Simulation summary

| compound | space group | case | theory | density of states within about 0.4 eV of the Fermi level [states/eV per atom] |
|---|---|---|---|---|
| In8N7As | Cm, No. 8 | Zn incorporated on the In sublattice (site 8 of 8), 6.25% Zn | PBE | 0.060 |
| ordered Hf0.25Ti0.75N | P4/mmm, No. 123 | C incorporated on the N sublattice (next to 6 Ti), 6.25% C | PBE | 0.404 |